DFT results

ordered In0.5Al0.5N in #8, Cm order with 58% unlike pairs; GGA-PBEsol; ΔE relative to the P3m1 configuration -40.43 meV per atom
ordered Sc0.5Al0.5N in #26, Pm order with 67% unlike pairs; r²SCAN (remark: doubtful: it includes the strain energy of another functional's geometry); ΔE relative to the P3m1 configuration -55.36 meV per atom
TaNbVN3 in P-6m2, P-6m2 order with 0% unlike pairs; RPBE (remark: doubtful: it includes the strain energy of another functional's geometry); ΔE relative to the P3m1 configuration 0.256 meV per atom
ordered VS1.5Se0.5 in #187, P-6m2 order with 20% unlike pairs; r²SCAN (remark: doubtful: it includes the strain energy of another functional's geometry); ΔE relative to the P3m1 configuration -0.854 meV per atom
Zn2SeTe in Pmn21; GGA-PBE; ΔE relative to the P3m1 configuration -5.951 meV per atom
WTa3C2 in #164, P-3m1 order with 25% unlike pairs; GGA-PBE (remark: doubtful: it includes the strain energy of another functional's geometry); ΔE relative to the P3m1 configuration -0.162 meV per atom
ordered HfS0.5Se1.5 in #164, P-3m1 order with 25% unlike pairs; LDA (remark: doubtful: it includes the strain energy of another functional's geometry); ΔE relative to the P3m1 configuration 0.041 meV per atom
ZrTiVN3 in P-3m1, P-3m1 order with 33% unlike pairs; rSCAN (remark: doubtful: it includes the strain energy of another functional's geometry); ΔE relative to the P3m1 configuration 0.883 meV per atom
AlInYN3 in #164, P-3m1 order with 0% unlike pairs; PET-OMAD-S (machine-learned potential); ΔE relative to the P3m1 configuration -2.304 meV per atom
Al4SeS3 in P-6m2; HSE06 (remark: doubtful: it includes the strain energy of another functional's geometry); ΔE relative to the P3m1 configuration 0.241 meV per atom
ordered WS1.5Se0.5 in #187, P-6m2 order with 15% unlike pairs; r²SCAN (remark: doubtful: it includes the strain energy of another functional's geometry); ΔE relative to the P3m1 configuration 1.910 meV per atom
Sn3S2Se4 in #164, P-3m1 order with 17% unlike pairs; PBE+rVV10L (remark: doubtful: it includes the strain energy of another functional's geometry); ΔE relative to the P3m1 configuration -1.980 meV per atom
ordered InAs0.5Sb0.5 in #31; HSE06 (remark: doubtful: it includes the strain energy of another functional's geometry); ΔE relative to the P3m1 configuration -4.216 meV per atom
ordered InSe0.75S0.25 in #164, P-3m1 order with 17% unlike pairs; PBEsol+D3 (remark: doubtful: it includes the strain energy of another functional's geometry); ΔE relative to the P3m1 configuration 0.058 meV per atom
WSSe in #187, P-6m2 order with 35% unlike pairs; PBE+D3(BJ); ΔE relative to the P3m1 configuration 0.804 meV per atom
ordered WS0.5Se1.5 in #164, P-3m1 order with 20% unlike pairs; r2SCAN+rVV10 (remark: doubtful: it includes the strain energy of another functional's geometry); ΔE relative to the P3m1 configuration 0.765 meV per atom
ZrNbN2 in R-3m; r²SCAN (remark: doubtful: it includes the strain energy of another functional's geometry); ΔE relative to the P3m1 configuration -18.73 meV per atom
TiZrHfN3 in #164, P-3m1 order with 0% unlike pairs; PET-OMAD-S (machine-learned potential); ΔE relative to the P3m1 configuration 5.424 meV per atom
ordered In0.5Ga0.5P in #31, Pm order with 50% unlike pairs; r²SCAN (remark: doubtful: it includes the strain energy of another functional's geometry); ΔE relative to the P3m1 configuration -12.92 meV per atom
Mo2SSe3 in P-3m1, P-3m1 order with 20% unlike pairs; rev-vdW-DF2 (remark: doubtful: it includes the strain energy of another functional's geometry); ΔE relative to the P3m1 configuration 1.099 meV per atom
ordered HfS1.2Se0.8 in #164, P-3m1 order with 40% unlike pairs; PET-MAD-S 1.6+D3(BJ) (machine-learned potential); ΔE relative to the P3m1 configuration -0.453 meV per atom
ordered Mg0.5Zn0.5O in #31; LDA (remark: doubtful: it includes the strain energy of another functional's geometry); ΔE relative to the P3m1 configuration 0.536 meV per atom
HfSeTe in C2/m, Cm order with 58% unlike pairs; PET-MAD-S 1.6 (machine-learned potential) (remark: doubtful: it includes the strain energy of another functional's geometry); ΔE relative to the P3m1 configuration -4.169 meV per atom
ordered SnS0.5Se1.5 in #164, P-3m1 order with 25% unlike pairs; PET-OMat-S (machine-learned potential) (remark: doubtful: it includes the strain energy of another functional's geometry); ΔE relative to the P3m1 configuration -0.275 meV per atom